Computed values

formula & space group & theory & remark & net magnetic moment μ [Bohr magnetons per atom] \\
\hline
FeRuGe$_3$ & P-4c2, #116 & r²SCAN & - & 0.00 \\
Bi(TeO3)Cl & Pnma & r2SCAN+D4 & - & 0.00 \\
MgNi$_2$O$_4$ & P4$_1$22, #91 & r2SCAN+U & - & 0.29 \\
HgAsP & R3m, #160 & r2SCAN+rVV10 & - & 0.00 \\
Pt$_4$Sn & I4/m, #87 & r²SCAN & - & 0.00 \\
CrMoO$_6$ & P-1, #2 & r2SCAN+rVV10 & - & 0.00 \\
Mg$_3$Si$_2$Te$_6$ & P-31c, #163 & r²SCAN & - & 0.00 \\
zinc metavanadate & C2/c, #15 & r2SCAN+U & - & 0.00 \\
Mo4Be3B5 & P63/mmc & LDA & - & 0.00 \\
NiSeS & Pmn21 & r2SCAN+rVV10 & - & 0.00 \\
MgCr$_2$Pt$_8$Cu & P4/mmm, #123 & r²SCAN & - & 0.00 \\
CdZnS$_2$ & Pna2$_1$, #33 & r2SCAN+rVV10 & - & 0.00 \\
Y$_3$Ir$_4$Pb$_2$ & I4/mmm, #139 & r²SCAN & - & 0.00 \\
Na$_3$Li$_4$SrAg$_2$Mg$_2$Te$_8$ & C2, #5 & r²SCAN & - & 0.00 \\
Ba$_7$Nb$_6$O$_{21}$ & R-3m, #166 & r2SCAN+rVV10 & - & 0.00 \\
AgBi5Se8 & F-43m & r2SCAN+rVV10 & - & 0.00 \\
Mg$_3$Sn$_2$B$_4$ & P-3m1, #164 & r2SCAN+rVV10 & - & 0.00 \\
Rb2Mg17Te18 & P-4m2 & r2SCAN+rVV10 & - & 0.00 \\
In$_2$W$_2$N$_3$ & P-6m2, #187 & r2SCAN+rVV10 & - & 0.00 \\
Ba6Mo5AsO24 & P-1 & r²SCAN & - & 0.00 \\
ReRu2Ir & Cmcm & r²SCAN & - & 0.00 \\
Ta$_4$Sb & P4/nmm, #129 & r²SCAN & - & 0.00 \\
GdFeSb$_{17}$As$_5$S$_{36}$ & P1, #1 & r2SCAN+rVV10 & the magnetic order is undecided & 0.03 \\
MoBe$_2$ & Fd-3m, #227 & PBEsol & - & 0.00 \\
RbBa$_7$Hf$_8$N$_{16}$ & Amm2, #38 & r²SCAN & - & 0.00 \\
MgSc5Nb6O24 & P1 & r²SCAN & - & 0.00 \\
Li2PtSn & F-43m & r2SCAN+rVV10 & - & 0.00 \\
Cu3Ta7O19 & P63/m & HSE06 & - & 0.00 \\
BaZr$_5$P$_6$ & P-3m1, #164 & r²SCAN & - & 0.00 \\
Li$_2$H$_4$TeO$_6$ & P1, #1 & r2SCAN+rVV10 & - & 0.00 \\
ScHf$_{11}$N$_{12}$S$_6$ & P31m, #157 & r²SCAN & - & 0.00 \\
K$_2$PdAs$_2$ & Cmcm, #63 & r2SCAN+rVV10 & - & 0.00 \\